Simulation summary

Formula	Space group	Case	Method	Remark	Result
single Pd atom adsorbed on clean ZrN(100)	-	-	transition-state theory on RPBE with r2SCAN+rVV10's prefactor	the same calculation in r2SCAN+rVV10 missed its lab check on barriers; the program warned about an electronic state; only a scale, as the barrier is under 3 kT	jump rate per path along the easiest diffusion direction at 25 °C 8.5e+10 s⁻¹; jump rate per path along the easiest diffusion direction at 100 °C 1.4e+11 s⁻¹; jump rate per path along the easiest diffusion direction at 250 °C 2.5e+11 s⁻¹; jump rate per path along the easiest diffusion direction at 400 °C 3.4e+11 s⁻¹
HfN (hafnium(III) nitride)	Fm3̄m, no. 225	suspended (111)-oriented film, 1.69 nm in thickness,, 13 atomic planes, top and bottom surfaces terminated by hafnium	RPBE on rescaled r2SCAN geometries	functionals differ widely on its moments; another spin state competes	maximum atomic magnetic moment 0.30 μ_B; minimum atomic magnetic moment m_min (negative when opposite to the largest moment) -0.02 μ_B; signed sum of atomic magnetic moments in the 13-atom cell 0.58 μ_B
amorphous HfO₂ after 7.5 per nm² O-to-2 F replacements on the bare surface	-	recoil ejection of HfF5 from the surface, outward-normal kick to the whole HfF₅ group incl. shared ligands, 2 Hf-F and 4 F-Hf bonds to the surface, Hf 1.82 Å below the highest atom, 1.19 nm² cell, 0 K	RPBE on r2SCAN geometries	not checked against measurements; a learned potential made the glass	unrelaxed removal energy of neutral HfF₅ (all atoms fixed) 11.25 eV
transformation of S(O)₂(OH)(OOH) plus SiH(SiH₃)₂(OSiH₃) into H₂SO₄ plus SiH(SiH₃)(OSiH₃)₂ under aqueous conditions	-	in pure water, 1 M undissociated molecules, continuum solvation only	LC-ωPBE-D3(BJ)/SMD//B3LYP-D4	checked against only a few measurements	ΔG_rxn at 25 °C -542.6 kJ/mol
non-crystalline In-Zn oxide of metal composition In:Zn = 1:3	-	Zn atom (bonded to 5 O; 3.36 Å from the defect) at an O vacancy holding two H (charge 0; as two H on metals; the missing O was bonded to 3 In and 1 Zn; nearest metals In at 1.7 Å, Zn at 2.3 Å, In at 2.4 Å, In at 2.7 Å and In at 3.6 Å)	LAK on r2SCAN geometries	such values missed their lab check; a learned potential made the glass	⁶⁷Zn quadrupole coupling C_Q (eQV_zz/h) 24.5 MHz
beta-gallium sesquioxide	C2/m, no. 12	point defect Bi_Ga, octahedral Ga position, charge q = 0, defect density 1e20 cm⁻³	r2SCAN + T-matrix and Boltzmann transport	this method missed its lab check	average phonon-defect scattering rate at 1.5 THz 210 ns⁻¹; average phonon-defect scattering rate at 2 THz 97 ns⁻¹; average phonon-defect scattering rate at 3 THz 140 ns⁻¹; average phonon-defect scattering rate at 4 THz 76 ns⁻¹; average phonon-defect scattering rate at 6 THz 79 ns⁻¹
non-crystalline In-Zn oxide of metal composition In:Zn = 2:1	-	Zn atom (bonded to 4 O; 3.63 Å from the defect) at an O vacancy holding two H (charge 0; as two H on metals; the missing O was bonded to 4 In; nearest metals In at 1.7 Å, In at 2.4 Å, In at 2.4 Å, In at 2.8 Å and Zn at 3.7 Å)	r²SCAN	such values missed their lab check; a learned potential made the glass; includes a lasting rearrangement of the glass	⁶⁷Zn quadrupole coupling C_Q (eQV_zz/h) 29.4 MHz; η_Q 0.18
on-surface decomposition Co(CH₃N(CH₂)CH₂CH₂N(CH₃)CH₃)* → Co* + CH₃N(CH₂)CH₂CH₂N(CH₃)CH₃* over Co/Si-terminated CoSi₂(110)	-	-	harmonic transition-state theory on r2SCAN+rVV10//rev-vdW-DF2	the same calculation in rev-vdW-DF2 missed its lab check on barriers; an earlier saddle may be higher	base-10 logarithm of the forward reaction rate constant in s⁻¹ at 200 °C 6.2; base-10 logarithm of the forward reaction rate constant in s⁻¹ at 300 °C 7.4; base-10 logarithm of the forward reaction rate constant in s⁻¹ at 400 °C 8.2; log₁₀(k_−1/s⁻¹), reverse step, per site with θ = 1 for each reacting adsorbate, T = 300 °C 3.7